| Crystal | Symmetry | Functional | Atomic volume [Å³ per atom] |
|---|---|---|---|
| ErNi₄P₄ | I4/m, no. 87 | DFT (PBE) | 13.6 |